1. gas-phase reaction Al(EtCp)(CH3)2 → Al(EtCp) + C2H6: optB88-vdW//PBE0-D3(BJ) (remark: not checked against measurements) reaction enthalpy at 298 K 44.1 kJ/mol
2. gas-phase reaction Hf(N(CH3)2)3Cp → Hf(N(CH3)2)2Cp + N(CH3)2: optB88-vdW//PBE0-D3(BJ) (remark: not checked against measurements) reaction enthalpy at 298 K 364.5 kJ/mol
3. the gas-phase reaction TeH(SH) → Te + H2S: r2SCAN-D4//PBE0-D3(BJ) (remark: not checked against measurements; spin-orbit coupling is treated only roughly) reaction enthalpy at 298 K 112.6 kJ/mol
4. the gas-phase ligand exchange TiF4 + AlH(CH3)2 → TiHF3 + Al(CH3)2F: ωB97M-V//ωB97X-D3(BJ) (remark: not checked against measurements) reaction enthalpy at 298 K -5.6 kJ/mol, Gibbs energy of reaction at 100 °C and 1 bar -11.5 kJ/mol, Gibbs energy of reaction at 200 °C and 1 bar -13.1 kJ/mol, Gibbs energy of reaction at 300 °C and 1 bar -14.6 kJ/mol, Gibbs energy of reaction at 400 °C and 1 bar -16.1 kJ/mol
5. the gas-phase reaction SiH3(NEt2) + HF → SiH2F(NEt2) + H2: ωB97M(2)//PBE0-D3(BJ) reaction enthalpy at 298 K -145.0 kJ/mol
6. gas-phase reaction SnMe3(tBu) → SnHMe3 + Me2C=CH2: r2SCAN-D4//PBE0-D3(BJ) (remark: not checked against measurements) reaction enthalpy at 298 K 83.1 kJ/mol
7. abstraction reaction TaCl<sub>5</sub> + SiH<sub>3</sub> → TaCl<sub>4</sub> + SiH<sub>3</sub>Cl in the gas phase: CCSD(T)//ωB97X-D3(BJ) (remark: the same calculation in ωB97M-V missed its lab check on transition metals' reaction enthalpies; strong spin-orbit coupling is left out) reaction enthalpy at 298 K -100.1 kJ/mol
8. gas-phase ligand exchange Cu(iPr-amd) + AlCl3 → CuCl + Al(iPr-amd)Cl2, iPr-amd: N,N'-diisopropylacetamidinate: r2SCAN-D4//ωB97X-D3(BJ) (remark: not checked against measurements) reaction enthalpy at 298 K -137.2 kJ/mol
9. gas-phase reaction Rh(MeCp)(chd) → Rh(chd) + MeCp, chd: 1,3-cyclohexadiene: optB88-vdW//PBE0-D3(BJ) (remark: not checked against measurements; a structure keeps a stray imaginary mode) reaction enthalpy at 298 K 423.1 kJ/mol
10. the gas-phase ligand exchange TaCl5 + Al(CH3)3 → Ta(CH3)Cl4 + Al(CH3)2Cl: CCSD(T)//ωB97X-D3(BJ) (remark: not checked against measurements) reaction enthalpy at 298 K -46.2 kJ/mol
11. ligand exchange between Al(CH<sub>3</sub>)<sub>2</sub>Cl and SiH<sub>3</sub>N(CH<sub>3</sub>)<sub>2</sub> to give Al(N(CH<sub>3</sub>)<sub>2</sub>)(CH<sub>3</sub>)<sub>2</sub> and SiH<sub>3</sub>Cl in the gas phase: ωB97M-V//ωB97X-D3(BJ) (remark: not checked against measurements) reaction enthalpy at 298 K 34.0 kJ/mol, Gibbs energy of reaction at 100 °C and 1 bar 43.5 kJ/mol, Gibbs energy of reaction at 200 °C and 1 bar 46.1 kJ/mol, Gibbs energy of reaction at 300 °C and 1 bar 48.6 kJ/mol, Gibbs energy of reaction at 400 °C and 1 bar 51.1 kJ/mol
12. the gas-phase reaction AlMe2Cl + H2O → AlMe2(OH) + HCl: CCSD(T)//PBE0-D3(BJ) (remark: not checked against measurements) reaction enthalpy at 298 K 27.2 kJ/mol
13. gas-phase reaction Ru(C2H5)Cp(CO)2 + cyclo[NHSiH2NHSiH2] → Ru(NHSiH2NHSiH2CH2CH3)Cp(CO)2, second reactant: a molecular model of a silazane ring of two Si; surface modeled: silicon nitride: PBE0-D3(BJ)//ωB97X-D3(BJ) (remark: not checked against measurements; a structure keeps a stray imaginary mode) reaction enthalpy at 298 K -26.7 kJ/mol
14. gas-phase formation of SiHCl<sub>2</sub>OCHO and H<sub>2</sub> from SiH<sub>2</sub>Cl<sub>2</sub> and HCOOH by protonolysis: ωB97M-V//ωB97X-D3(BJ) reaction enthalpy at 298 K -80.3 kJ/mol, Gibbs energy of reaction at 100 °C and 1 bar -65.7 kJ/mol, Gibbs energy of reaction at 200 °C and 1 bar -62.0 kJ/mol, Gibbs energy of reaction at 300 °C and 1 bar -58.6 kJ/mol, Gibbs energy of reaction at 400 °C and 1 bar -55.5 kJ/mol
15. gas-phase reaction Zr(N(CH3)2)3Cp → Zr(N(CH3)2)2Cp + N(CH3)2: ωB97M-V//PBE0-D3(BJ) (remark: not checked against measurements) reaction enthalpy at 298 K 345.2 kJ/mol
16. gas-phase oxidative-addition pathway from Co(CO)<sub>3</sub> + CH<sub>3</sub>CH<sub>2</sub>I to Co(C<sub>2</sub>H<sub>5</sub>)I(CO)<sub>3</sub>: PBE0-D3(BJ)//ωB97X-D3(BJ) (remark: the same calculation in ωB97M-V missed its lab check on transition metals' reaction enthalpies; the path may end in a higher isomer of the product) reaction enthalpy at 298 K -78.5 kJ/mol
17. the gas-phase ligand exchange MoO2I2 + SiH3N(CH3)2 → MoO2(N(CH3)2)I + SiH3I: PW6B95-D3(BJ)//ωB97X-D3(BJ) (remark: not checked against measurements) reaction enthalpy at 298 K -17.1 kJ/mol
18. the gas-phase reaction Sb(OEt)3 + HF → SbF(OEt)2 + EtOH: r2SCAN-D4//PBE0-D3(BJ) (remark: not checked against measurements) reaction enthalpy at 298 K -40.3 kJ/mol
19. gas-phase oxidative addition MoCp(CO)(NO) + CH3CH2I → Mo(C2H5)CpI(CO)(NO): ωB97M-V//ωB97X-D3(BJ) (ωB97X-V for some structures) (remark: this method missed its lab check on transition metals' reaction enthalpies) reaction enthalpy at 298 K -160.4 kJ/mol, Gibbs energy of reaction at 100 °C and 1 bar -89.1 kJ/mol, Gibbs energy of reaction at 200 °C and 1 bar -69.7 kJ/mol, Gibbs energy of reaction at 300 °C and 1 bar -50.6 kJ/mol, Gibbs energy of reaction at 400 °C and 1 bar -31.6 kJ/mol
20. gas-phase protolysis Al(N(CH3)2)3 + CH3OH → Al(N(CH3)2)2(CH3O) + HN(CH3)2: PBE0-D3(BJ)//ωB97X-D3(BJ) reaction enthalpy at 298 K -45.5 kJ/mol
21. gas-phase reaction TiBr4 → TiBr3 + Br: rev-vdW-DF2//PBE0-D3(BJ) (remark: not checked against measurements) reaction enthalpy at 298 K 352.5 kJ/mol
22. gas-phase reaction SiHMe(OEt)2 + HF → SiHMeF(OEt) + EtOH: PBE0-D3(BJ) (remark: not checked against measurements) reaction enthalpy at 298 K -39.7 kJ/mol, reaction entropy at 298 K and 1 bar 32 J/(mol K)
23. gas-phase reaction GaMe2(NHiPr) → GaMe2(NH2) + propene: PBE0-D3(BJ) (remark: not checked against measurements) reaction enthalpy at 298 K 75.8 kJ/mol, reaction entropy at 298 K and 1 bar 180 J/(mol K)
24. gas-phase reaction Al(CH2CHCH2)(CH3)2 → Al(CH3) + CH3CH2CHCH2: ωB97M-V//PBE0-D3(BJ) (remark: not checked against measurements) reaction enthalpy at 298 K 159.7 kJ/mol